DFT results

amorphous InGaZnO4 (cooled at 3 K/ps), O atom (bonded to 3 In and 1 Zn; 3.18 Å from the defect) at an O vacancy holding one H (charge +1; as H on metal; the missing O was bonded to 1 In, 1 Ga and 1 Zn; nearest metals In at 1.7 Å, Ga at 2.1 Å, Zn at 2.2 Å, Zn at 2.8 Å and Ga at 3.0 Å)
functional: LAK on r²SCAN geometries
remark: such values missed their lab check; a learned potential made the glass
quadrupole coupling C_Q of ¹⁷O: -1.55 MHz

amorphous In-Ga-Zn oxide (In:Ga:Zn = 2:1:1), O atom (bonded to 1 In and 2 Ga; 3.81 Å from the defect) at an O vacancy holding two H (charge +2; as one H on metal and a hydroxyl; the missing O was bonded to 2 Ga and 1 Zn; nearest metals Ga at 1.8 Å, Ga at 1.9 Å, Zn at 2.1 Å, Ga at 2.5 Å and Ga at 3.7 Å)
functional: LAK on r²SCAN geometries
remark: such values missed their lab check; a learned potential made the glass
quadrupole coupling C_Q of ¹⁷O: 5.25 MHz